First-principles data

formula	symmetry	system	method	remark	result
CoI2O6	P21	S substituting for O (site 1 of 6), 1 in 24	MS0	doubtful: it includes the strain energy of another functional's geometry	ΔE_sub 2.49 eV
rhombohedral AgAl6	R-3m, No. 166	(11-20) slab, slab thickness = 4.3 Å	hybrid DFT (HSE06)	-	density of electronic states g(E) within roughly 0.2 eV on either side of the Fermi level 0.329 states/eV per atom
ScVO3	R-3	-	hybrid DFT (HSE06)	-	largest atomic spin magnetic moment 1.659 μ_B
monoclinic Hf3ZrGaSi	C2, No. 5	-	DFT (r2SCAN)	-	volumetric mass density 10.40 g/cm^3; nearest-neighbor distance averaged over all atoms 2.763 Å; unit-cell edge length a 5.260 Å; cell length b 9.357 Å; c-axis lattice parameter 5.385 Å; cell angle beta (conventional cell) 119.2 deg